crystal, symmetry, system, theory, remark, nH(295 K) from the magnitude of the mean Hall coefficient [×10²² cm⁻³], Hall mobility at 295 K normalized to a 1 nm mean free path [cm2/V·s]
LuNi4B, P6/mmm, r2SCAN structure, PBEsol + Boltzmann transport with a constant mean free path, the same calculation in r2SCAN missed its lab check; so anisotropic that a polycrystal's value can lie far from the mean, 14.6, 0.287